Calculated properties

At the transition-state theory on HSE06-D3(BJ)//r²SCAN+rVV10 with a ωB97M-V cluster correction level, the etch step (*O)2SiCl2 + HF(g) → (*O)SiCl2F + *OH (HF breaking the Si-O back bond; once the site has reacted with 1 HCl) on Cl/α-cristobalite SiO2(101) at a coverage of 4.9 nm⁻² (cell area 1.63 nm²) (remark: r2SCAN+rVV10 missed its lab check on barriers) shows a log₁₀ of the barrier-crossing rate (s⁻¹ per free site) from the gas phase at 25 °C and 1 Torr of -18.1, a log₁₀ of the barrier-crossing rate (s⁻¹ per free site) from the gas phase at 250 °C and 1 Torr of -9.5, a log₁₀ of the barrier-crossing rate (s⁻¹ per free site) from the gas phase at 600 °C and 1 Torr of -4.8 and a common logarithm of the rate coefficient in s⁻¹ for crossing the barrier from the adsorbed state at 25 °C of -11.2.

According to RPBE on rescaled r²SCAN geometries, the bound Cl–vacancy pair, with the vacancy on the N site, in titanium aluminum nitride Ti2AlN in P63/mmc, no. 194 (Cl adjacent to 6 Ti, relative to the defect-free crystal and gas-phase Cl2, pure N as reservoir for the removed N) (remark: not checked against measurements) has a dissolution energy neglecting zero-point vibrations of 4.31 eV and a ZPE-corrected solution energy (ZPE from r2SCAN) of 4.37 eV.

According to r²SCAN molecular dynamics, the Te knock-on in antimony telluride (Sb2Te3) (tetradymite structure, recoil atom with 6 Sb bonds, 140-atom supercell at 0 K, r2SCAN+rVV10 equilibrium lattice, kicked along [0.09 0.91 -1 -0.23], 41° off the nearest bond, line of flight 0.9 Å from the Te atom 4.3 Å ahead, one trajectory, recoil energy 17.2 eV) has a displacement of the primary knock-on atom from its lattice site at 80.01 fs of 2.85 angstrom, a displacement of the primary knock-on atom from its lattice site at 119.78 fs of 3.28 angstrom, a displacement of the primary knock-on atom from its lattice site at 180.48 fs of 3.53 angstrom, a displacement of the primary knock-on atom from its lattice site at 262.98 fs of 4.27 angstrom, a displacement of the primary knock-on atom from its lattice site at 397.98 fs of 4.00 angstrom and a displacement of the primary knock-on atom from its lattice site at 592.98 fs of 3.71 angstrom.

At the TASK on r²SCAN geometries level, GaAs (F-43m) with 6.25% of the Ga atoms replaced by Zr (1.4×10²¹ cm⁻³) (regularly spaced neutral dopants, constrained to the pristine r2SCAN cell, no SO coupling) (remark: not checked against measurements) shows a magnetic moment per impurity atom of 1 Bohr magnetons, a local magnetization on Zr of 0.62 Bohr magnetons and a mag. moment on the atoms bonded to Zr of -0.10 Bohr magnetons.

At the RPBE level, In segregant at the Ti-terminated Ru(0001)/TiN(111) coincidence interface (one solute per 1.01 nm² of interface, lattice-matched at 16:13 surface cells with a 13.9° twist, mismatch strain of 0.3% and 0.3% taken up by TiN) (remark: the same calculation in r2SCAN missed its lab check; an idealized interface, with no sites tried inside the TiN; the conductor would break within itself first) shows a Rice-Wang embrittlement energy per solute atom, signed negative for embrittlers and positive for cohesion enhancers, solute ending up on the Ru fracture surface of -1.63 eV.

According to PBEsol on HSE06 geometries, a substitutional nitrogen impurity at the oxygen site complexed with a substitutional nitrogen impurity at the oxygen site in monoclinic zirconia in P21/c, no. 14 (charge +1, spin 1/2, on the O site with 3 Zr at a mean 2.09 Å and the O site with 3 Zr at a mean 2.09 Å, about C1 symmetry, nucleus: Zr with 6 O at 2.06 to 2.29 Å and 1 N at 2.21 Å, 2.21 Å from the atom with the most spin) (remark: the isotropic part is numerically unsure by about 3 MHz; the isotropic part lacks core polarization) has a ⁹¹Zr isotropic hyperfine coupling constant of 3.47 MHz.

According to rev-vdW-DF2, C6H6 on the Si/Ti-terminated (0001) surface of Ti5Si3 (remark: this method missed its lab check on binding energies; the program warned about an electronic state) has a ΔG of adsorption at 200 °C and a pressure of 10 Pa, harmonic adsorbate model of -0.72 eV, a ΔG of adsorption at 300 °C and a pressure of 10 Pa, harmonic adsorbate model of -0.46 eV and a ΔG of adsorption at 400 °C and a pressure of 10 Pa, harmonic adsorbate model of -0.21 eV.

According to PBEsol ΔSCF on r²SCAN+rVV10 geometries, a C atom (in C2H5; bonded to 2 H and C, and to Ge of the surface) of reacted GaEt3 (split into C4H10ClGa (with Cl from the slab, on Cl) and C2H5 (on Ge)) on Si0.5Ge0.5(100)-(2×1), with one Cl on each dimer atom (coverage 0.82 per nm²) (remark: its lab check passed, but had no case like this; one random arrangement of the alloy; other products may be lower) has an E_B(C 1s) (adsorbate-free surface E_vac = 0, calibrated to one experimental line) of 289.47 eV.

At the ωB97X-D3(BJ) level, the product complex of the gas-phase ligand exchange Cu(dmap)2 + Zn(C2H5)2 → Cu(C2H5)(dmap) + Zn(C2H5)(dmap) (doublet; dmap: 1-dimethylamino-2-propoxide) shows a r_Cu–O (bond cleaved in the reaction) of 2.03 angstrom, a Mayer bond order of the Cu–O bond broken in the reaction of 0.67, a r_Zn–C (bond cleaved in the reaction) of 4.54 angstrom, a Mayer bond order of the Zn–C bond broken in the reaction of 0.00, a Cu–C distance (bond formed in the reaction) of 1.97 angstrom and a Mayer bond order of the new Cu–C bond made by the reaction of 0.97.

According to HSE06 ΔSCF, a Si atom (bonded to 1 H at 1.50 Å and 4 O at 1.68 to 1.76 Å; bonded to the added H; 3.3 Å into the amorphous SiO2 from the interface) at interstitial H (charge -1; 4.5 Å into the amorphous SiO2 from the interface) in a stack of SiO2/strained-Si0.75Ge0.25(001) (in-plane lattice constant of Si) (remark: atoms' shifts narrowly missed their lab check; one small model of the interface; the alloy is an ordered stand-in; the frozen core made Si's shifts 12% too large in test molecules; includes this model's interface dipole) has a Si 2p core-level shift relative to the mean binding energy inside defect-free Si0.75Ge0.25 of 1.72 eV.

According to ωB97M-V//ωB97X-D3(BJ), the gas-phase ligand exchange Ga(C2H5)3 + SiCl(CH3)3 → Ga(C2H5)2Cl + Si(CH2CH3)(CH3)3 (remark: not checked against measurements) has an enthalpy change of the reaction at 298 K of -43.4 kJ mol⁻¹, a ΔG_r at 1 bar and 100 °C of -46.0 kJ mol⁻¹, a ΔG_r at 1 bar and 200 °C of -46.8 kJ mol⁻¹, a ΔG_r at 1 bar and 300 °C of -47.7 kJ mol⁻¹ and a ΔG_r at 1 bar and 400 °C of -48.6 kJ mol⁻¹.

According to r²SCAN with a full core hole, an O atom (neighbours Ga at 1.95 Å (which has 5 O), In at 2.08 Å (5 O), In at 2.09 Å (6 O), Ga at 2.27 Å (5 O)) in amorphous In-Ga-O with In:Ga = 1:5 (defect-free, melt-quenched sample 1, broadened by 1 eV, energy scale aligned to the experimental peak of ZnO) (remark: not checked against measurements; a learned potential made the glass) has an O K-edge σ_abs at peak 1 of 3 of 1.05 Mb, an O K-edge XANES peak height (absolute cross section, 2nd of 3 peaks) of 0.85 Mb and a σ_abs at the 3rd of 3 O K-edge peaks of 0.63 Mb.

According to G0W0@ωB97X-D3(BJ)//ωB97X-D3(BJ), gaseous SiHBr (name: bromosilylene) has an ionisation energy of occupied level 1, counted from the highest, degenerate levels grouped of 9.4 eV, an ionisation energy of occupied level 2, counted from the highest, degenerate levels grouped of 11.4 eV, an ionisation energy of occupied level 3, counted from the highest, degenerate levels grouped of 12.8 eV and an ionisation energy of occupied level 4, counted from the highest, degenerate levels grouped of 16.9 eV.

At the HSE06 hybrid DFT level, lithium at an interstitial site complexed with a substitutional platinum impurity in silicon (Si) (spin-polarized, total moment 0 μB at charge state +1 and 1 μB at charge state 0) (remark: the spin is unsure; such barriers missed their lab check, and real ones can be far lower) shows a Marcus electron-capture barrier, q = +1 of 0.73 eV and an activation barrier for capture of a hole at charge 0, Marcus model of 0.40 eV.

At the DFT (PBEsol) level, Co substituting for Al at the Σ7 (321)[-111] symmetric tilt grain boundary in CsCl-type RuAl (one solute atom per 1.00 nm²) (remark: not checked against measurements) shows a Rice-Wang embrittlement energy per solute atom, signed negative for embrittlers and positive for cohesion enhancers, solute not redistributed after cleavage of 0.51 eV.

According to PBEsol on r²SCAN geometries, vacancy-mediated migration of vanadium in hafnium nitride (HfN) in Fm-3m, no. 225 (occupying the Hf lattice site, associated with a missing Hf atom) (remark: not checked against measurements) has a solute–vacancy binding enthalpy at 0 K (positive when the pair is bound) of 0.13 eV.

At the binary-encounter-Bethe (BEB) theory on Hartree-Fock orbitals with an ωB97M-V threshold level, gaseous TiH3 (name: titanium trihydride) (remark: not checked against measurements) shows a maximum of the total ionization cross section σ_ion(E) for electron collisions of 5.43 Å² and an electron energy at the peak of the ionisation cross section of 63 eV.

According to rev-vdW-DF2, interstitial F in the Rh(100) subsurface (F coverage 10.4 atoms/nm² (6 per cell), most weakly bound atom at its most stable site 2.15–4.3 Å below the surface, the rest staying adsorbed) (remark: this method missed its lab check on pure metals) has a relative energy (on-surface fluorine taken as zero) of 4.70 eV.

At the rev-vdW-DF2 on r²SCAN+rVV10 geometries level, one H2 molecule in amorphous-phase Sc2O3 (most stable site in a single supercell, center 2.07 Å from the nearest unperturbed host atom, shortest guest–host distance d(H–O) = 1.84 Å) (remark: not checked against measurements; a learned potential made the glass; for the intact gas, which may also react with the glass) shows a ΔE_sol (free gas → dissolved state, negative if exothermic) of 0.57 eV.

At the optB86b-vdW level, a bilayer of GaSe-type Ga2SSe (S-Ga-Ga-Se from the bottom) on PtSe2 in AbC BccB stacking (stacking written from the bottom layer up, anion sites capitalized, lattice mismatch fully accommodated by strain) (remark: not checked against measurements; sensitive to the choice of valence shells) shows an energy relative to AbC AbbA stacking of 8.86 meV per unit cell and a vdW gap d_vdW (atomic plane to atomic plane) of 3.123 angstrom.

At the RPBE//rev-vdW-DF2 level, adsorbed Ni(CH2CHCH2)2 on the silicon-terminated (111) surface of NiSi2 already bearing 5.2 CH3 per square nanometer (supercell area of 1.15 nm²) (remark: the same calculation in rev-vdW-DF2 missed its lab check on clean surfaces) shows an adsorption energy (negative values indicate binding) of 0.48 eV and a change in adsorption energy relative to the clean surface (positive = weaker binding) of 2.00 eV.

According to r²SCAN+rVV10 with HSE06 band edges, a substitutional strontium impurity at the arsenic site in monoclinic arsenic triselenide in P21/c, no. 14 (4e position, CN = 3 (Se), average neighbour distance 2.42 Å) (remark: a further charge may be stable; this method missed its lab check) has a lowest stable charge state of -1 e.

According to r²SCAN ΔSCF on r²SCAN+rVV10 geometries, a Si atom (bonded to 3 Cl, and to Cu of the surface) of intact adsorbed SiCl3 on bare Cu(111) (coverage 1.14 per nm²) (remark: not checked against measurements) has a shift in Si 2p3/2 core ionisation energy (binding energy plus adsorbate-free surface work function) relative to silicon attached to 4 H in SiH4 gas of -0.70 eV, an initial-state Si 2p3/2 binding energy shift (vs. Si bound to 4 H in gaseous SiH4, work function of the adsorbate-free surface added) of 2.82 eV and a final-state (FS) term of the Si 2p3/2 CLS (ref. Si bound to 4 H in SiH4 gas, adsorbate-free surface WF added) of -3.52 eV.

At the r²SCAN-D4/SMD//B3LYP-D4 level, Cd–Se bond cleavage in Cd(OH)(H2O)2-SeH (a cluster model of CdSe) by HCl in aqueous solution (reactants plus 3 explicit H2O, preformed etchant complex conc. 1 M, incoming group attaches to the metal first) (remark: this method missed its lab check; includes the metal's uptake of water; the metal may hold too few waters) shows a relative Gibbs energy of the pre-reactive complex (25 °C, separated reactants as zero) of -71.4 kJ mol⁻¹, a relative Gibbs free energy of TS1 (Cd-Cl bond making, Cd-O bond breaking, 25 °C, separated reactants = 0) of -59.9 kJ mol⁻¹, a G(intermediate) − G(separated reactants) at 25 °C (bond intact, new non-aqua ligand on the metal) of -84.7 kJ mol⁻¹, a relative free energy of TS2 at 25 °C (Cd-Se cleavage, separated reactants taken as zero) of -34.4 kJ mol⁻¹ and a ΔG of the product complex vs. separated reactants (25 °C) of -42.6 kJ mol⁻¹.